crystal  system  method  remark  result
adsorbed cyclo[CH(SiH₃)CHCHCHCH] → adsorbed cyclopentadienyl + adsorbed SiH₃ on NiSi(010), Ni/Si-terminated, axes b < a < c  -  RPBE//rev-vdW-DF2  -  transition-state energy relative to the adsorbed reactant 1.27 eV; transition-state energy referenced to the vapor-phase reactant 0.23 eV
Ru(dmpd)2 adsorbed on Ru(10-15) precovered with 5.9 O per nm²  1.69 nm² cell, dmpd: 2,4-dimethylpentadienyl  r2SCAN+rVV10//rev-vdW-DF2  the same calculation in rev-vdW-DF2 missed its lab check on clean surfaces; the layer rearranges into a higher form than its reference, and a lower one may exist; an adsorbed state may be short-lived; the search may have missed a lower arrangement of the layer; it binds differently on the clean surface  change in adsorption energy relative to the clean surface (positive = weaker binding) 1.95 eV